Calculated properties

Compound & Symmetry & Functional & Energy relative to the composition-weighted average of MgSe and CdSe in their F4̄3m forms [meV/atom] \\
\hline
MgCdSe2 & P-4m2 & PET-MAD-S 1.6 (machine-learned potential) & 1.741 \\